Computed values

* silanol-terminated SiO2 (α-cristobalite, (101) face) with 4.9 single ≡Si–OH sites per nm², O atom (in C4H10InO3; bonded to O and In; accepting an H bond from O) of the adsorbed product of the step O-InEt2* + O3 → O-InEt(OOOEt)* (earlier: InEt3 binds at O-H and loses Et as C2H6), surface coverage 0.61 nm⁻²: r2SCAN on r2SCAN+rVV10 geometries (remark: the product may have lower forms) Bader charge of O (ground state) -0.62 e, Bader charge of O (with the core hole, counting its charge) -0.34 e, adsorbate's gain of Bader electrons with the core hole (which overstates the charge transfer) 0.14
* an O vacancy near the interface of Al2O3 on Al0.25Ga0.75N(0001), 1.7 Å into the amorphous Al2O3 from interface 2, the N face, (000-1), of Al0.25Ga0.75N against Al2O3, total charge +1, reaction: H in the O vacancy → the vacancy + H on a nearby anion: r2SCAN + harmonic transition-state theory (remark: one path at one site in one model; a higher saddle may be missing; the products have a lower arrangement; only H's modes are counted, with one too many at the saddle; no tunnelling; not checked against measurements) kinetic isotope effect on the reverse rate, hydrogen over deuterium (at 125 °C) 1.1, kinetic isotope effect on the reverse rate, hydrogen over deuterium (at 400 °C) 1.0